Simulation summary

PET-OMat-S (machine-learned potential) predicts that Cs2AgBiBr6 double perovskite (under biaxial strain of +2.4% in the (001) plane) has a cell volume per atom of 38.8 Å³/atom. r2SCAN predicts that MgPtGa [#189] has a formation energy of -0.76 eV per atom. PET-OMAD-S (machine-learned potential) gives LiCaBN2 [#119] a lowest optical phonon frequency at Γ (imaginary shown as negative) of 112.1 1/cm. r2SCAN gives Hf2ZrScNb4 [#35] (Cmm2-ordered, unlike-pair fraction 0%) a density of states within about 0.4 eV of the Fermi energy of 1.389 states/eV per atom.